First-principles data

Q: What does HSE06 give for Au2SbSe (No. 166)?
A: The theoretical energy band gap is 0.00 eV.

Q: What does HSE06 give for TaNb5 (No. 189) (lattice fixed to that of Hf5Ta)?
A: The theoretical energy band gap is 0.00 eV.

Q: What does HSE12s give for Mo2Ta4ZrHfC6 (No. 6) ((010)-plane biaxial strain: +1.5%, cell clamped out of plane)?
A: The theoretical energy band gap is 0.00 eV.

Q: What does PBEsol give for TaPtF6 (No. 225)?
A: The theoretical energy band gap is 0.00 eV.

Task: estimate the B3LYP result for C2H4S2 (No. 33) (applied [010]–[100] shear of +0.75%) (remark: doubtful: the cell may not be fully relaxed).
Answer: theoretical energy band gap 3.53 eV

Task: estimate the LDA result for Sn2HfSSe5 (No. 156).
Answer: theoretical energy band gap 0.53 eV

Task: estimate the r2SCAN result for Pt3Hf5 (No. 115) (lattice fixed to that of Ti5Pt3).
Answer: theoretical energy band gap 0.00 eV

Task: estimate the LDA result for SbBS (R-3m) (on the lattice of SbBSe).
Answer: theoretical energy band gap 0.00 eV

Q: What does DD-RSH-CAM give for BiZnCsBr6 (No. 163)?
A: The theoretical energy band gap is 5.42 eV.

Task: estimate the GW (G0W0@r²SCAN) result for Ag7Zr6F31 (R-3) (+0.5% uniaxial strain along [11-20]).
Answer: theoretical energy band gap 5.83 eV

Q: What does PBEsol give for Zn3Pb3S2Se4 (No. 164)?
A: The theoretical energy band gap is 0.00 eV.

Task: estimate the HSE06 result for Pd8Ni3Pt (P1).
Answer: theoretical energy band gap 0.00 eV

Task: estimate the PBEsol+U result for Gd2CN2O2 (P-3m1).
Answer: theoretical energy band gap 3.69 eV

Task: estimate the HSE06 result for C10H14O4Pt (No. 2) (-0.5% biaxial strain parallel to (001)).
Answer: theoretical energy band gap 3.51 eV

Q: What does HISS give for triclinic V2Mg2O7 (-0.5% uniaxial strain parallel to [010])?
A: The theoretical energy band gap is 5.36 eV.

Task: estimate the M05-2X result for Sn3Pb3STe5 (Cm) (remark: doubtful).
Answer: theoretical energy band gap 2.12 eV

Q: What does r2SCAN give for Mn3TaHf2 (No. 166)?
A: The theoretical energy band gap is 0.00 eV.

Q: What does HSE06 give for FeCrH (No. 51) (+0.75% biaxial strain parallel to (100))?
A: The theoretical energy band gap is 0.00 eV.

Q: What does HSE06 give for Ga4BaO7 (No. 31) (-0.5% biaxial strain parallel to (001))?
A: The theoretical energy band gap is 4.65 eV.

Task: estimate the HISS result for AlAg2Ca3 (No. 123).
Answer: theoretical energy band gap 0.00 eV

Q: What does PBEsol give for BaZrNi2Sb2 (R3m) (on the lattice of CaZrNi2Sb2)?
A: The theoretical energy band gap is 0.25 eV.

Task: estimate the LDA result for C20H14N2S6 (No. 14) (under 3 GPa pressure).
Answer: theoretical energy band gap 0.54 eV

Q: What does PBEsol+DMFT give for SrNiO3 (P63mc) (-2.25% biaxial strain in the (11-20) plane)?
A: The theoretical energy band gap is 1.98 eV.

Task: estimate the HSE06 result for MgHg3Se4 (Pc) (+2% uniaxial strain along [001]).
Answer: theoretical energy band gap 0.56 eV

Task: estimate the DD-r²SCANH result for WYN3 (No. 15).
Answer: theoretical energy band gap 3.58 eV

Task: estimate the PBEsol result for Al3Ga3ScN7 (No. 8).
Answer: theoretical energy band gap 2.71 eV

Q: What does WC give for Al2In3As3Sb2 (No. 44) (remark: doubtful: the gap is so narrow that the bands may be crossed or inverted)?
A: The theoretical energy band gap is 0.03 eV.

Task: estimate the PBE0 result for C8H6I4 (No. 2).
Answer: theoretical energy band gap 4.02 eV

Q: What does SCAN give for BiSnGa (No. 107) (-0.5% biaxial strain parallel to (100))?
A: The theoretical energy band gap is 0.00 eV.

Q: What does r2SCAN give for alpha-Pt2Si (+2% uniaxial strain parallel to [110])?
A: The theoretical energy band gap is 0.00 eV.

Task: estimate the r²SCAN0 result for AuCuK2Cl6 (No. 139) (remark: doubtful: the step to a band edge, which was taken from another method's bands, may not hold here).
Answer: theoretical energy band gap 1.68 eV

Q: What does r2SCAN give for VHf3N (No. 221) (lattice fixed to that of Hf3TaN)?
A: The theoretical energy band gap is 0.00 eV.